compound & symmetry & system & theory & remark & conduction-band effective mass [m_e] \\
\hline
ScGaO3 & C2/m & - & DFT (LDA) & - & 0.44 \\
ordered AlAs$_{0.5}$Sb$_{0.5}$ & No. 156 & - & DFT-PBE & doubtful: the gap is so narrow that the bands may be inverted & 0.09 \\
Sr2HfTiO6 & P4/mmm & +1.5% uniaxial strain along [100] & DFT-PBE & - & 0.62 \\
Ba2ZrPbO6 & Fm-3m & +1.5% biaxial strain in the (111) plane & WC & - & 0.37 \\